Calculated properties

Calculations on the (001) surface of Cu4ZrS4 (I-42m) (16.0 Å film) with DFT-PBEsol yield a computed direct gap E$_g$,dir of 1.406 eV.
Calculations on the (110) surface of cubic TiRuFeGe (F$\bar{4}$3m) (4.2 Å thick film) with DFT (LDA) (remark: doubtful: it includes the strain energy of another functional's geometry) yield a surface energy γ of 2.51 J/m².